First-principles data

When the hafnium titanium nitride Hf₂TiN₂ (C2/m, #12) is calculated with SevenNet-0 (machine-learned potential), the bulk modulus is 200 GPa.
When Cu substituting for Cd (site 4 of 4) in Cd4HgSeTe4 (P1) (1 in 12) is calculated with DFT-r2SCAN, the substitutional energy is 1.3 eV.
When the (100) surface of Sr2PtZn (P21/m) (5.8 Å film) is calculated with r2SCAN+SOC, the work function is 3.0 eV.
We ran DFT-r2SCAN on the (110) face of intermetallic FeCoPdNi (P4mm, #99) (7.2 Å slab) and found that its total magnetic moment per atom is 1.5 μ_B/atom.